{"compound": "C2Cr3Ga", "space_group": "P63/mmc, no. 194", "method": "r²SCAN", "bulk elastic modulus [GPa]": 181}
{"compound": "ordered AlP0.875As0.125", "space_group": "Fmm2, no. 42", "method": "GFN1-xTB (tight binding)", "bulk elastic modulus [GPa]": 69}